* β-Si3N4(0001) with NH2 at 6.0 × 10¹⁴ cm⁻² and NH at 6.0 × 10¹⁴ cm⁻², reaction N-H* + Pt(MeCp)Me3 → N-Pt(MeCp)Me2* + CH4 (first ligand exchange), cell area 1.50 nm²: transition-state theory on r²SCAN+rVV10 (remark: this method missed its lab check on barriers) log10 of the rate constant (s⁻¹) for reaction from the adsorbed state at 100 °C -13.5, log10 of the rate constant (s⁻¹) for reaction from the adsorbed state at 200 °C -8.0, log10 of the rate constant (s⁻¹) for reaction from the adsorbed state at 300 °C -4.4, log10 of the rate constant (s⁻¹) for reaction from the adsorbed state at 400 °C -1.9
* 2×2 adatom structure of clean Ge(111), reaction In(CH3)3(g) → In(CH3)2* + CH3* (dissociative adsorption; In(CH3)2 goes to the Ge rest atom and CH3 to the Ge adatom) at an adatom and the nearest rest atom (bare Ge and bare Ge), 1.66 nm² supercell: transition-state theory on HSE06-D3(BJ)//r²SCAN+rVV10 (remark: r2SCAN+rVV10 missed its lab check on barriers) log10 of the rate constant in s⁻¹ from the adsorbed state at 300 °C 11.1, log10 of the rate constant in s⁻¹ from the adsorbed state at 400 °C 11.3, log10 of the rate constant in s⁻¹ from the adsorbed state at 500 °C 11.5
* hydroxylated ZnO (wurtzite) (0001), 5.6 bridging OH/nm^2, reaction O-Sn(NMe2)3* + H2O → O-Sn(NMe2)2(OH)* + HNMe2 (co-reactant's ligand exchange; following O-H* + Sn(NMe2)4 → O-Sn(NMe2)3* + HNMe2; the grafted Sn is bonded to one O and one OH of the surface), 1.08 nm² supercell: transition-state theory on RPBE//r²SCAN+rVV10 (remark: r2SCAN+rVV10 missed its lab check on barriers; a higher saddle may lie on the way; the barrier may be largely the molecule's release from another site; the polar slab has an unscreened field) log10 of the rate constant in s⁻¹ from the adsorbed state at 400 °C 6.9
* amorphous Al2O3 with a surface OH concentration of 7.2 per nm², reaction O-H* + ZnEt2 → O-ZnEt* + C2H6 (first ligand exchange), 1.11 nm² supercell: transition-state theory on HSE06-D3(BJ)//r²SCAN+rVV10 (remark: r2SCAN+rVV10 missed its lab check on barriers; one patch of a glass that a learned potential made) log10 of the rate constant in s⁻¹ from the adsorbed state at 100 °C 7.3, log10 of the rate constant in s⁻¹ from the adsorbed state at 200 °C 8.3, log10 of the rate constant in s⁻¹ from the adsorbed state at 300 °C 9.0, log10 of the rate constant in s⁻¹ from the adsorbed state at 400 °C 9.5
* low-cristobalite SiO2(101) carrying 4.9 single (Q³) SiOH groups per 100 Å², reaction O-SiH2I* + OH → O-SiHI* + H2O (hydrogen abstraction by a radical; following O-H* + SiH2I2 → O-SiH2I* + HI; the grafted Si is bonded to one O of the surface), cell area 1.63 nm²: transition-state theory on HSE06-D3(BJ)//r²SCAN+rVV10 (remark: not checked against measurements; a lower path may exist; depends by tenths of an eV on whether the radical is hydrogen-bonded; depends on whether the radical takes a hydrogen bond; the saddle may be that of another motion) log10 of the rate constant (s⁻¹) for reaction from the adsorbed state at 400 °C 12.1
* Si(111) surface with its remaining dangling bonds terminated by H, reaction F* + H* → HF(g) (recombinative desorption) at two neighbouring top atoms (Ge-F and Ge-H), 1.15 nm² supercell: transition-state theory on HSE06-D3(BJ)//r²SCAN+rVV10 (remark: r2SCAN+rVV10 missed its lab check on barriers; a state with two lone dangling bonds may have a lower, spin-polarized form; the products lie above the transition state) decadic logarithm of the kinetic constant for passing over the barrier, k in s⁻¹, at 400 °C -0.7, decadic logarithm of the kinetic constant for passing over the barrier, k in s⁻¹, at 600 °C 2.5, decadic logarithm of the kinetic constant for passing over the barrier, k in s⁻¹, at 800 °C 4.5, decadic logarithm of the kinetic constant for passing over the barrier, k in s⁻¹, at 1000 °C 5.8
* fluorine-passivated β-Ga2O3(010) with 11.6 fluorine atoms per nm², ligand transfer F* + TiBr4 → Br* + TiFBr3, which hands Br to a top Ga atom (originally bonded to 3 F and 2 O), 1.37 nm² supercell: transition-state theory on HSE06-D3(BJ)//r²SCAN+rVV10 (remark: r2SCAN+rVV10 missed its lab check on barriers; a higher saddle may lie on the way; the products lie above the transition state; the surface is metastable, as it has a lower form) log10 of the rate constant (s⁻¹) from the adsorbed state at 150 °C 7.0, log10 of the rate constant (s⁻¹) from the adsorbed state at 250 °C 8.1, log10 of the rate constant (s⁻¹) from the adsorbed state at 350 °C 8.8
* bare Rh(111) surface, reaction Et* → CH2=CH2* + H* (ligand's decomposition on a metal; following C2H6 → Et* + H), 0.99 nm² supercell: transition-state theory on r²SCAN+rVV10 (remark: r2SCAN+rVV10's magnetism here may be an artefact) decadic logarithm of the kinetic constant for passing over the barrier, k in s⁻¹, at 100 °C 9.0, decadic logarithm of the kinetic constant for passing over the barrier, k in s⁻¹, at 200 °C 9.8, decadic logarithm of the kinetic constant for passing over the barrier, k in s⁻¹, at 300 °C 10.3, decadic logarithm of the kinetic constant for passing over the barrier, k in s⁻¹, at 400 °C 10.7